| crystal | symmetry | functional | result |
|---|---|---|---|
| Mn3Y2Sb3O14 | C2/m, No. 12 | r²SCAN+U shifted to the HSE06 gap | 589 nm index of refraction with vibration direction nearly normal to (001) 1.94; refractive index at 589 nm in a direction 9° from the a axis 2.00; refractive index along the b axis at 589 nm 2.01 |
| PaLi2Cl6 | P42/mnm, No. 136 | r²SCAN shifted to the HSE06 gap | refractive index at 589 nm (E ⊥ c) 1.72; nc(589 nm) 1.75 |
| K2UGeO6 | P42/m | r²SCAN shifted to the HSE06 gap | refractive index at 589 nm (E ⊥ c) 1.81; nc(589 nm) 1.75 |
| Ag2GeS3 | Cc, No. 9 | r²SCAN shifted to the HSE06 gap | refractive index at 589 nm in a direction 12° from the a axis 2.82; refractive index (589 nm, 27° from c) 2.99; refractive index along the b axis at 589 nm 3.03 |
| Cs4K2SbAs | P-6m2 | r²SCAN+rVV10 shifted to the HSE06 gap | refractive index at 589 nm (E ⊥ c) 1.66; nc(589 nm) 3.26 |
| PdTl2BrCl3 | Amm2, No. 38 | r²SCAN+rVV10 shifted to the HSE06 gap | refractive index n along [100] at λ = 589 nm 1.99; refractive index along the b axis at 589 nm 2.18; nc(589 nm) 2.18 |
| ZrTlRb2OF5 | I4mm, No. 107 | r²SCAN shifted to the HSE06 gap | refractive index at 589 nm (E ⊥ c) 1.60; nc(589 nm) 1.72 |
| CaGeN2 | Pna21, No. 33 | r²SCAN shifted to the HSE06 gap | refractive index n along [100] at λ = 589 nm 2.24; refractive index along the b axis at 589 nm 2.28; nc(589 nm) 2.22 |
| IrAuS4 | P2/m, No. 10 | r²SCAN shifted to the HSE06 gap | refractive index n along [100] at λ = 589 nm 3.06; nc(589 nm) 4.21; refractive index along the b axis at 589 nm 4.64 |
| Ni3LiNa2O6 | P-1, No. 2 | r²SCAN+U shifted to the HSE06 gap | real part of the refractive index at 589 nm with the electric field 31° off the b axis 2.16; refractive index at 589 nm in a direction 44° from the a axis 2.51; refractive index (589 nm, 51° from c) 2.76 |
| NaMn(CO3)2 | P-1 | r²SCAN+U shifted to the HSE06 gap | refractive index (589 nm, 46° from c) 1.60; refractive index n for 589 nm light polarised in a different direction, also at 46° to [001] 1.92; refractive index at 589 nm in a direction 21° from the a axis 2.08 |
| NiP3O9 | P-1, No. 2 | r²SCAN+U shifted to the HSE06 gap | real part of the refractive index at 589 nm with the electric field 47° off the b axis 0.32; refractive index (589 nm, 31° from c) 1.55; refractive index at 589 nm in a direction 35° from the a axis 1.76 |
| AgLaSrSe3 | Pnma, No. 62 | r²SCAN+rVV10 shifted to the HSE06 gap | refractive index n along [100] at λ = 589 nm 2.74; refractive index along the b axis at 589 nm 2.81; nc(589 nm) 2.77 |
| BiYbO4 | P2/c, No. 13 | r²SCAN shifted to the HSE06 gap | nc(589 nm) 2.70; refractive index along the b axis at 589 nm 2.70; RI (589 nm, ⊥ bc plane) 2.92 |
| GeTe2F12 | Pnnm, No. 58 | r²SCAN shifted to the HSE06 gap | refractive index n along [100] at λ = 589 nm 1.48; refractive index along the b axis at 589 nm 1.54; nc(589 nm) 1.55 |
| Ac2CeK3O6 | C2/m, No. 12 | r²SCAN+U shifted to the HSE06 gap | refractive index at 589 nm normal to the ab plane 1.79; refractive index n along [100] at λ = 589 nm 1.88; refractive index along the b axis at 589 nm 1.88 |
| PuP5 | P21/m | r²SCAN shifted to the HSE06 gap | refractive index at 589 nm in a direction 4° from the a axis 4.28; refractive index along the b axis at 589 nm 4.46; 589 nm index of refraction with vibration direction nearly normal to (001) 4.50 |
| AgCs2Sb | Cmcm, No. 63 | r²SCAN+rVV10 shifted to the HSE06 gap | refractive index n along [100] at λ = 589 nm 2.73; refractive index along the b axis at 589 nm 3.75; nc(589 nm) 3.47 |
| Ca6N2Te3 | I4/mmm, No. 139 | r²SCAN+rVV10 shifted to the HSE06 gap | refractive index at 589 nm (E ⊥ c) 2.57; nc(589 nm) 2.80 |
| LaY7O12 | I212121 | r²SCAN shifted to the HSE06 gap | refractive index n along [100] at λ = 589 nm 1.93; refractive index along the b axis at 589 nm 1.92; nc(589 nm) 1.93 |
| Rh2NiK2O6 | C2/m, No. 12 | r²SCAN+U shifted to the HSE06 gap | real part of the refractive index at 589 nm with the electric field 47° off the b axis 1.72; refractive index (589 nm, 44° from c) 2.08; refractive index at 589 nm in a direction 34° from the a axis 4.27 |
| Al2TiCl8 | P21/c | r²SCAN+U+rVV10 shifted to the HSE06 gap | 589 nm index of refraction with vibration direction nearly normal to (001) 1.71; refractive index along the b axis at 589 nm 1.73; refractive index at 589 nm in a direction 4° from the a axis 1.75 |
| MoNpLi2O6 | R3, No. 146 | r²SCAN shifted to the HSE06 gap | refractive index at 589 nm (E ⊥ c) 2.66; nc(589 nm) 2.71 |
| CuSe2O4As2F12 | C2, No. 5 | r²SCAN shifted to the HSE06 gap | refractive index along the b axis at 589 nm 1.55; refractive index at 589 nm in a direction 51° from the a axis 1.59; refractive index (589 nm, 13° from c) 1.62 |
| ordered Mg0.5Zn0.5SnAs2 | I-4, No. 82 | r²SCAN+rVV10 shifted to the HSE06 gap | refractive index at 589 nm (E ⊥ c) 4.05; nc(589 nm) 4.08 |
| Sr2YWO6 | C2/m | r²SCAN+U shifted to the HSE06 gap | refractive index at 589 nm in a direction 11° from the a axis 2.15; real part of the refractive index at 589 nm with the electric field 17° off the b axis 2.20; refractive index (589 nm, 31° from c) 2.22 |
| CrAg2TlCl8 | P2/m, No. 10 | r²SCAN+U+rVV10 shifted to the HSE06 gap | refractive index at 589 nm in a direction 42° from the a axis 2.32; refractive index along the b axis at 589 nm 2.43; refractive index (589 nm, 45° from c) 3.21 |
| Tl2C2O4 | P21/c | r²SCAN shifted to the HSE06 gap | refractive index (589 nm, 26° from c) 1.90; refractive index along the b axis at 589 nm 2.02; refractive index at 589 nm in a direction 17° from the a axis 2.17 |
| Ba3YMo2O9 | C2/m | r²SCAN+U shifted to the HSE06 gap | refractive index along the b axis at 589 nm 2.11; refractive index n for 589 nm light polarised nearly normal to the b–c plane 2.19; refractive index (589 nm, 7° from c) 2.53 |
| GaLiRb2Sb2 | Ibam, No. 72 | r²SCAN+rVV10 shifted to the HSE06 gap | refractive index n along [100] at λ = 589 nm 3.48; refractive index along the b axis at 589 nm 3.09; nc(589 nm) 3.73 |
| C13H18BF4NO2 | P21, No. 4 | r²SCAN+rVV10 shifted to the HSE06 gap | refractive index along the b axis at 589 nm 1.57; refractive index at 589 nm in a direction 33° from the a axis 1.62; refractive index (589 nm, 34° from c) 1.69 |
| MnAs2Se4 | C2/m, No. 12 | r²SCAN+rVV10 shifted to the HSE06 gap | refractive index (589 nm, 37° from c) 4.27; refractive index at 589 nm in a direction 11° from the a axis 4.69; refractive index along the b axis at 589 nm 5.25 |